{"formula": "gaseous AlH2(NMe2)", "case": "name: (dimethylamido)dihydridoaluminium", "xc": "PBE0-D3(BJ)//ωB97X-D3(BJ)", "remark": "not checked against measurements; the ion is at best metastable", "adiabatic electron affinity [eV]": 0.08, "anion vertical electron detachment energy (VEDE) [eV]": 0.67}
{"formula": "CH3CH2CH2(ads) → CH3CHCH2(ads) + H(ads) on the Ru(0001) surface", "xc": "harmonic transition-state theory on optB88-vdW//rev-vdW-DF2", "remark": "the same calculation in rev-vdW-DF2 missed its lab check on barriers", "lg(k_fwd/s⁻¹) at 200 °C": 11.8, "lg(k_fwd/s⁻¹) at 300 °C": 12.0, "lg(k_fwd/s⁻¹) at 400 °C": 12.1, "log10 of the site-normalized backward rate constant in s⁻¹ at unit coverages, 300 °C": 7.3}
{"formula": "the gas-phase dissociation Ir(allyl)(CO)2 → Ir(allyl)(CO) + CO", "xc": "r2SCAN-D4//ωB97X-D3(BJ)", "remark": "not checked against measurements", "bond dissociation energy at 0 K [eV]": 2.79}
{"formula": "amorphous SiO2", "case": "reaction Si-O + CH3OH → Si-OCH3 + H-O of one molecule with one Si-O bond, at one 1.61 Å bond picked as typical, with the attacked Si bonded to 4 O, and the leaving O to 2 Si at an angle of 158° to the bond", "xc": "r2SCAN on r2SCAN+rVV10 geometries", "remark": "barely checked against measurements; a learned potential made the glass; probably about 0.2 eV too low, to judge by coupled cluster on molecules", "ΔE‡ (relative to the separated gas molecule and glass) [eV]": 1.64, "activation energy relative to the molecule's lowest-energy state next to the bond [eV]": 1.63}